| Compound | Space group | System | Theory | Remark | D(E) averaged from about 0.4 eV below to about 0.4 eV above E_F [states/eV per atom] |
|---|---|---|---|---|---|
| TiSnSe | P3m1 | indium replacing tin (In_Sn), doped with 25% indium | PBE | - | 0.617 |
| Na4ZnHg3As4 | I-42m | - | r2SCAN | doubtful | 0.091 |